platinum palladium silicide PtPdSi2 (P21/m) by PBEsol (remark: doubtful: it includes the strain energy of another functional's geometry) → E_f -0.68 eV atom⁻¹
niobium arsenide NbAs2 (C2/m) by MS2 (remark: doubtful: it includes the strain energy of another functional's geometry) → E_f -0.63 eV atom⁻¹
SbScSe2Te (R3m) by PET-OMat-S+D3(BJ) (machine-learned potential) → E_f -0.82 eV atom⁻¹
ordered Pb2SnSe0.5S0.5Te2 (Cm) by r²SCAN → E_f -0.45 eV atom⁻¹
CuPt-ordered GaP0.5As0.5 (R3m) by PBE+D3(BJ) → E_f -0.34 eV atom⁻¹
Hf3ZrSeS7, sheet by rev-vdW-DF2 → E_f -1.66 eV atom⁻¹
manganese iron cobalt phosphide MnFe2Co3P3 (Amm2) by PET-OMat-S (machine-learned potential) → E_f -0.57 eV atom⁻¹
Ta-Nb-Co-Ni compound TaNb2Co8Ni (Pmm2) by r²SCAN → E_f -0.09 eV atom⁻¹